Simulation summary

According to optPBE-vdW, hexagonal YAuP (space group #187) has a formation energy of -0.93 eV/atom. At the PET-OMAD-S (machine-learned potential) level, rhombohedral PdSnSe$_{2}$ (space group #166) shows a formation energy of -0.35 eV/atom. According to MACE-MPA-0 (machine-learned potential), cubic MnFePtGa (space group #216) has a formation energy of -0.30 eV/atom. According to GGA-PBEsol, hexagonal Ti$_{4}$C$_{2}$PSe (space group #187) has a formation energy of -1.15 eV/atom. At the rVV10 level, HgZnSn2Sb4 (space group I-4) (remark: doubtful: it includes the strain energy of another functional's geometry) shows a formation energy of 0.03 eV/atom. According to optB86b-vdW, orthorhombic Au$_{4}$CuAl (space group #65) (remark: doubtful: it includes the strain energy of another functional's geometry) has a formation energy of -0.21 eV/atom. At the HSE level, hexagonal Ta$_{4}$Rh$_{3}$ (space group #191) (remark: doubtful: it includes the strain energy of another functional's geometry) shows a formation energy of -0.51 eV/atom. According to r²SCAN+rVV10, NiAuSn (space group I4/mmm) has a formation energy of -0.09 eV/atom.